Calculated properties

Q: What does DFT (r2SCAN) give for an O vacancy next to 2 substitutional Y on 2 Hf sites near the amorphous SiO₂/monoclinic HfO₂(001) interface (m-HfO₂ side of interface 1, defect-interface separation 0.7 Å) (remark: one site in one model; one charge is only metastable; the same calculation in HSE06 missed its lab check)?
A: The ε(-1/-2) − E_VBM (monoclinic HfO₂) is 5.01 eV.